Simulation summary

Task: estimate the DFT-r2SCAN result for the (N<sub>O</sub> + H<sub>i</sub>) complex in monoclinic HfO<sub>2</sub> in P2<sub>1</sub>/c (3-coordinate O site, mean O–Hf bond length 2.08 Å, spin-only moments 1 μB (charge +3) and 0 μB (charge +2), charge +2 in a higher-lying local minimum) (remark: one charge is never the lowest (negative U); it has rearranged away from the named sites; the pair isn't bound at some charges; from an extrapolated curve; such values missed their lab check).
Answer: relaxation energy (charge +3, from the geometry of charge +2) 1.56 eV and Huang Rhys factor (charge +3, from the geometry of charge +2) 61